Compound, Symmetry, Theory, Frequency of the softest optical mode at the Brillouin-zone center [cm^-1], Frequency of the highest optical mode at the Γ point (LO–TO splitting included) [cm^-1]
F2IKO2, "Pca2_1, orthorhombic", r2SCAN+rVV10, -12, 849